DFT results

DD-PBE0 on HSE06 geometries gives a missing magnesium atom paired with titanium at the magnesium position in rock-salt magnesium monoxide (charge -2, spin 1, about C2v symmetry) a summed spin population Σρ(Mg) of 0.06 electrons, a summed spin population Σρ(O) of 0.24 electrons and a summed spin population Σρ(Ti) of 1.69 electrons.